Crystal	Case	Theory	Remark	E_des of the etch product [eV]
fluorinated monoclinic HfO2(-111), with 18.3 F per nm²	reaction Hf(CO)* + 4 F* → Hf vacancy + HfF4(CO)(g) at a top Hf atom (originally bonded to 6 F; already out on the surface, 6.3 Å from its lattice site), in a rebuilt form of the surface, 1.31 nm² cell	r2SCAN+rVV10	not checked against measurements; a state may be metastable; the surface has many rebuilt forms, and lower ones may exist; the surface is metastable, as it has a lower form	2.87
HfF4(-111) facet	reaction HfCl3* + F* → Hf vacancy + HfFCl3(g) at a top Hf atom (originally bonded to 6 F), A = 1.78 nm² per surface cell	HSE06-D3(BJ)//r2SCAN+rVV10	not checked against measurements; a state may be metastable	2.51